Simulation summary

O12 Sc6 Ta1(11-20) surface (R-3, no. 148), thickness t = 9.2 Å by r2SCAN+rVV10 -> CBM depth below vacuum 1.76 eV
In2 Nb5 Ta1 (I4/mmm, no. 139) by r²SCAN -> cell volume per atom 18.8 Å³ per atom
As3 Ga2 In5 P4 (Cm, no. 8), neutral As vacancy defect (VAs) (next to 1 Ga and 3 In), 42-site supercell, all Δμ = 0 relative to the elemental phases by vdW-DF2 (remark: doubtful: it includes the strain energy of another functional's geometry) -> formation enthalpy 1.07 eV
SnGe2Si4 (P1) by r²SCAN -> density of states within about 0.4 eV of the Fermi energy 0.082 states/eV per atom
In1 Ti1 V1 (I4mm, no. 107) by rSCAN -> magnetic moment per atom 0.60 Bohr magnetons per atom
Mo1 Ta1 Te4, Te-site I (ITe) (site 2 of 4) in a sheet, substitution level 1/24 by GGA-PBEsol -> substitutional energy -0.21 eV
Ga2 Pd1 Pt1 Ti2 (P-6m2, no. 187) by r2SCAN+SOC -> density of states within about 0.4 eV of the Fermi energy 0.634 states/eV per atom
SrCa2Zn2Ga2 (R-3m), (11-20) surface, 4.5 Å film by DFT-LDA (remark: doubtful) -> density of states within about 0.2 eV of the Fermi energy 0.457 states/eV per atom
Au1 Co1 O2(11-20) surface (R-3m, no. 166), thickness t = 12.9 Å by GGA-PBEsol -> largest local magnetic moment (spin contribution) 1.564 μ_B
Br6 Li2 Re1 (P-31m, no. 162), sheet, 2 layers thick by HSE (remark: not the ground state) -> ionization energy 7.37 eV
Ag1 P1 S1(100) surface (Pnma, no. 62), thickness t = 11.8 Å by HSE -> CBM depth below vacuum 4.20 eV
F6 Ni1 Pb1 (R-3, no. 148) by HSE -> largest local magnetic moment (spin contribution) 1.804 μ_B
Al2 C2 La1(10-11) surface (P-3m1, no. 164), thickness t = 8.2 Å by vdW-DF3-opt1 -> density of states within about 0.2 eV of the Fermi energy 0.281 states/eV per atom
Ag1 In3 P2 Se2 (P-4m2, no. 115), P-site Te (TeP), substitution level 1/8 by HSE -> calculated widest DOS gap near the Fermi level E_F 0.654 eV, calculated HOMO-LUMO gap 0.000 eV
Hf4AlC2Se (P-6m2) by MACE-MPA-0 (machine-learned potential) -> min. optical phonon freq. at Γ (imag. as negative) 58.64 cm-1
Ga6 N1 P5 (P3m1, no. 156), neutral Ga vacancy defect (VGa) (site 6 of 6), 48-site supercell, all Δμ = 0 relative to the elemental phases by r2SCAN-L (remark: doubtful: it includes the strain energy of another functional's geometry) -> formation enthalpy 4.06 eV
Au4 Sc1 (C2/m, no. 12), neutral Sc vacancy defect (VSc), Sc-rich case, periodic cell with 30 atoms by GGA-PBEsol -> formation enthalpy 3.92 eV
In1 Np2 Pt2(100) surface (P4/mbm, no. 127), thickness t = 3.8 Å by r2SCAN+SOC (remark: doubtful: it includes the strain energy of another functional's geometry) -> surface formation energy 1.40 J/m^2
Pb5 S6 Sn1(110) surface (P2/m, no. 10), thickness t = 3.6 Å by r²SCAN -> ionization energy 4.11 eV
Cu15In4 (P4/mmm), Pb substituting for In (site 1 of 2), 25% Pb by DFT-LDA -> density of states within about 0.4 eV of the Fermi energy 0.315 states/eV per atom
L12 Fe3Al by PBEsol+DMFT -> largest paramagnetic-state d-shell local moment at long times 1.682 μ_B, largest instantaneous d-shell magnetic moment 2.269 μ_B, quasiparticle mass renormalisation 4.282
Ca1 Ge1 In1 (P6_3/mmc, no. 194), neutral Ca vacancy defect (VCa) (next to 6 Ge), 36-site supercell, all Δμ = 0 relative to the elemental phases by DFT-LDA (remark: doubtful: it includes the strain energy of another functional's geometry) -> formation enthalpy 2.79 eV
Pd13Si2 (P-1), Ge substituting for Si, 1 in 4 by r2SCAN+SOC -> density of states within about 0.4 eV of the Fermi energy 0.786 states/eV per atom
SrCa2Au (Pnma), (010) surface, 14.9 Å film by GGA-PBEsol -> density of states within about 0.2 eV of the Fermi energy 0.919 states/eV per atom